Task: estimate the PET-OMAD-S (machine-learned potential) result for MgPbO2 [Amm2].
Answer: volume 14.2 Å³ per atom

Task: estimate the PET-OMAD-S+D3(BJ) (machine-learned potential) result for Cd2Hg2Cl3I5 [Pmm2] ((001) plane strained biaxially by +3%) (remark: doubtful: it relaxed to a cell whose proportions differ from the given one's by over 8%).
Answer: volume 31.9 Å³ per atom

Q: What does PBE give for CoCu3Al6 [P3m1]?
A: The volume is 14.6 Å³ per atom.

Q: What does PBE+D3(BJ) give for ReWS4 [P-6m2]?
A: The volume is 17.2 Å³ per atom.